crystal & symmetry & system & functional & remark & result \\
\hline
S$_{3}$W & Pm$\bar{3}$m & biaxial ε$_{∥}$ = +1.2%, (111) plane & PET-OMAD-S (machine-learned potential) & - & strain energy E$_{s}$ 2.050 meV/atom; half-trace of the in-plane stress tensor (compression negative) 1.125 GPa \\
MgZnO2 & Cmmm & +0.8% biaxial strain in the (001) plane & r2SCAN & - & strain energy E$_{s}$ 0.689 meV/atom; half-trace of the in-plane stress tensor (compression negative) 1.132 GPa \\
Ba$_{5}$In$_{4}$S$_{7}$Te$_{4}$ & Imm2 & (001)-plane biaxial strain: +2%, cell clamped out of plane & PBEsol & - & strain energy E$_{s}$ 6.087 meV/atom; half-trace of the in-plane stress tensor (compression negative) 1.584 GPa \\
HfO$_{8}$TiZr$_{2}$ & Cm & -1.2% [100] uniaxial strain & SevenNet-0 (machine-learned potential) & - & strain energy E$_{s}$ 0.642 meV/atom; tension-positive uniaxial stress -1.225 GPa \\
15R-SZn & - & biaxial ε$_{∥}$ = -3%, (0001) plane & PET-OMAD-S (machine-learned potential) & - & strain energy E$_{s}$ 17.73 meV/atom; half-trace of the in-plane stress tensor (compression negative) -5.030 GPa \\
cubic B$_{12}$Sc & - & biaxial ε$_{∥}$ = -0.75%, (110) plane & PET-MAD-S 1.6 (machine-learned potential) & - & strain energy E$_{s}$ 1.480 meV/atom; half-trace of the in-plane stress tensor (compression negative) -4.179 GPa \\
AlAs$_{4}$Ga$_{3}$ & Pm & strained +4.5% in shear between [001] and [100] & PBE & - & strain energy E$_{s}$ 4.802 meV/atom; stress in shear 1.428 GPa \\
rock-salt PbSe & Fm-3m & +2% biaxial strain in the (001) plane, other dimensions held & GFN1-xTB (tight binding) & - & strain energy E$_{s}$ 17.76 meV/atom; half-trace of the in-plane stress tensor (compression negative) 5.199 GPa \\
MgNa$_{2}$Sn & P6$_{3}$/mmc & (0001)-plane biaxial strain: +3%, cell clamped out of plane & PET-OMat-S (machine-learned potential) & - & strain energy E$_{s}$ 10.96 meV/atom; half-trace of the in-plane stress tensor (compression negative) 1.931 GPa \\
MgO$_{4}$Zn$_{3}$ & Cm & +1% [001] uniaxial strain & rigid-ion Morse (force field) & - & strain energy E$_{s}$ 0.352 meV/atom; tension-positive uniaxial stress 0.970 GPa \\
Al$_{2}$AsP & R3m & +3% [0001] uniaxial strain & r2SCAN & - & strain energy E$_{s}$ 8.828 meV/atom; tension-positive uniaxial stress 4.391 GPa \\
Mg2Sn2As3 & R3m & -2% biaxial strain in the (10-10) plane & PET-OMAD-S (machine-learned potential) & - & strain energy E$_{s}$ 4.263 meV/atom; half-trace of the in-plane stress tensor (compression negative) -1.546 GPa \\
Pb2GeSi5 & Cmm2 & -0.8% uniaxial strain along [001] & PET-OMat-S (machine-learned potential) & - & strain energy E$_{s}$ 0.429 meV/atom; tension-positive uniaxial stress -0.556 GPa \\
As$_{2}$BIn & P$\bar{4}$m2 & biaxial ε$_{∥}$ = +1.5%, (001) plane & r2SCAN & - & strain energy E$_{s}$ 3.854 meV/atom; half-trace of the in-plane stress tensor (compression negative) 2.022 GPa \\
La$_{2}$Pd$_{3}$Pt$_{3}$ & P$\bar{4}$m2 & biaxial ε$_{∥}$ = -2%, (100) plane & PBEsol & - & strain energy E$_{s}$ 8.442 meV/atom; half-trace of the in-plane stress tensor (compression negative) -4.050 GPa \\
MgO$_{4}$SiZn & Imma & +1.2% [010] uniaxial strain & r2SCAN & - & strain energy E$_{s}$ 1.065 meV/atom; tension-positive uniaxial stress 3.076 GPa \\
AlFeBi₂O₆ & R3 & +2% uniaxial strain along [0001] & MACE-MPA-0 (machine-learned potential) & - & strain energy E$_{s}$ 2.378 meV/atom; tension-positive uniaxial stress 3.021 GPa \\
Ge$_{2}$NiPd & P2$_{1}$/m & (001)-plane biaxial strain: +3%, cell clamped out of plane & SevenNet-l3i5 (machine-learned potential) & - & strain energy E$_{s}$ 20.68 meV/atom; half-trace of the in-plane stress tensor (compression negative) 6.660 GPa \\
As$_{3}$In$_{4}$Sb & P$\bar{4}$3m & biaxial ε$_{∥}$ = +3%, (001) plane & MACE-MPA-0 (machine-learned potential) & - & strain energy E$_{s}$ 8.170 meV/atom; half-trace of the in-plane stress tensor (compression negative) 1.383 GPa \\
hexagonal close-packed Zn & - & +1% [0001] uniaxial strain & PBEsol & doubtful & strain energy E$_{s}$ 0.667 meV/atom \\
Al$_{2}$Si$_{2}$Sr & P$\bar{3}$m1 & +2% [0001] uniaxial strain & CHGNet 0.3.0 (machine-learned potential) & - & strain energy E$_{s}$ 0.485 meV/atom; tension-positive uniaxial stress 0.312 GPa \\
InO$_{4}$V & I4$_{1}$/a & +1.5% [110] uniaxial strain & PBEsol & - & strain energy E$_{s}$ 0.712 meV/atom; tension-positive uniaxial stress 1.486 GPa \\
CaO$_{9}$Pb$_{2}$Zr$_{3}$ & Amm2 & -2% [010] uniaxial strain & PBEsol & - & strain energy E$_{s}$ 3.281 meV/atom; tension-positive uniaxial stress -3.596 GPa \\
Cs2KInI6 & Fm-3m & +2.4% biaxial strain in the (001) plane & r2SCAN & - & strain energy E$_{s}$ 4.621 meV/atom; half-trace of the in-plane stress tensor (compression negative) 0.618 GPa \\